DFT results

W at the Σ7(321)[-111] symmetric tilt GB in bcc Mo (substituting for Mo, 2.69 solute atoms per nm²) was studied in r²SCAN + Landauer transport (remark: this method missed its lab check on pure metals' clean boundaries; the solute hardly binds there; the solute's site lies off the boundary plane; may not be converged), where its solute contribution to the specific grain boundary resistance equals 0.023 fΩ m², its specific resistance equals 0.790 fΩ m², its average electron reflection coefficient equals 48.4 % and its G/A (Landauer) equals 0.6134 ×10¹⁵ S/m².

Within PBEsol + Landauer transport, Cu at the (11-21)[1-100] symmetric tilt grain boundary in hcp Ru (substituting for Ru, 2.39 solute atoms per nm²) (remark: the same calculation in r2SCAN missed its lab check on pure metals' clean boundaries; may not be converged) is found to have a solute contribution to the specific grain boundary resistance of 0.089 fΩ m², a specific resistance of 0.487 fΩ m², an average electron reflection coefficient of 43.1 % and a G/A (Landauer) of 0.8868 ×10¹⁵ S/m².